DFT results

| Formula | Space group | System | Method | Result |
|---|---|---|---|---|
| aluminum molybdenum fluoride AlMoF<sub>6</sub> | R-3, No. 148 | temperature: 300 | HSE06 | fraction of the scattering of heat-carrying phonons arising from four-phonon (4ph) processes in an HSE06 Boltzmann transport calculation at 300 K 12.2 %; thermal-conductivity-weighted median phonon mean free path at 300 K from HSE06 BTE calculations 15.8 nm |
| BeO<sub>4</sub>Se | I-4, No. 82 | - | r2SCAN+rVV10 | incompressibility 36 GPa |